Computed values

1. monoclinic HfO2 in P21/c, W on Hf's site next to interstitial O, charge -1, spin 1/2, about C1 symmetry: PBEsol on HSE06 geometries sum of Hf atomic spin populations 0.04 electrons, sum of O atomic spin populations 0.25 electrons, sum of W atomic spin populations 0.70 electrons